First-principles data

With DFT (PBEsol), we obtain for the Ni-Ag-Sn compound NiAg4Sn [C2/m] (on the lattice of PdAg4Sn) a density of states within about 0.2 eV of the Fermi level of 0.442 states/eV per atom. With r2SCAN+SOC, we obtain for the Ba-Ag-Pt-Au compound BaAg2PtAu [I4mm] an energy of formation of -0.4 eV per atom.